methylated amorphous SiO2 (a model of SiOCH), with 2.8 Si-CH3 and 1.4 OH per nm², carrying the product of O-H* + CoCp2 → O-Co(C5H5)* + CpH, H2 adsorbed, 1.45 nm² cell / r2SCAN+rVV10 (remark: not checked against measurements; one patch of a glass that a learned potential made; the precursor's own reaction is doubtful; the slab may have a lower form) / molecular adsorption energy (negative if bound) -0.33 eV
Mo (110), bare, reaction Mo(CO)6 → Mo(CO)5* + CO* at a full inhibitor layer of hexanethiol (bound by HexSH → C6H13S* + ½ H2; 5.9 per nm²), 1.54 nm² supercell / rev-vdW-DF2//r2SCAN+rVV10 (remark: not checked against measurements; a structure isn't fully relaxed; the inhibitors move aside, over an unknown barrier; the top may be a constrained point on the way into the layer) / transition-state energy (relative to the separated reactants) 5.01 eV / shift of the transition-state energy by the inhibitor (inhibited less uninhibited surface, each at its best site) 9.63 eV
a-HfO2 (6.7 OH/nm²), MoO2Cl2 adsorbed on a full inhibitor layer of bis(dimethylamino)dimethylsilane (bound by SiMe2(NMe2)2 + H* → SiC4H12N* + C2H7N; 1.7 per nm²), A = 1.19 nm², P = 10 Pa / transition-state theory on HSE06-D3(BJ)//r2SCAN+rVV10 (remark: not checked against measurements; one patch of a glass that a learned potential made; with estimated vibrations) / log10 of the equilibrium fractional coverage by the intact molecule, ignoring reactions (400 °C) -1.3
clean TiN(100), reaction Ru(EtCp)2 → C14H17Ru* + H* (by C-H scission, on the surface's metal atoms; Ru(EtCp)2 = bis(ethylcyclopentadienyl)ruthenium) at a full inhibitor layer of benzaldehyde (bound by benzaldehyde → benzaldehyde*; 2.2 per nm²), less one molecule per cell,, A = 1.78 nm², P = 10 Pa / transition-state theory on optB88-vdW//r2SCAN+rVV10 (remark: not checked against measurements; a higher saddle may lie on the way; assumes that the H is carried off; its electronic state is in doubt; no saddle was found; other bonds change too; the products lie above the transition state; with estimated vibrations) / log10 of the net rate per site in s⁻¹, ignoring competing reactions (150 °C) 2.5 / log10 of the net rate per site in s⁻¹, ignoring competing reactions (250 °C) 4.0 / log10 of the net rate per site in s⁻¹, ignoring competing reactions (350 °C) 4.0